- BaPbAlTaO₆ in F4̄3m: DFT-r2SCAN total magnetic moment per atom 0.00 μB per atom
- Nb₂B₃Sb in Imma: DFT-r2SCAN total magnetic moment per atom 0.00 μB per atom